At the WC level, cubic K3Sb in Fm-3m shows a conduction-band effective mass of 0.12 m₀.
According to PET-MAD-S 1.6 (machine-learned potential), MgGeN2 in R3m, no. 160 (biaxially strained by -0.75% in the (0001) plane) has an energy relative to the unstrained structure of 1.341 meV per atom and a mean in-plane stress σ_∥ (positive = tensile) of -2.519 GPa.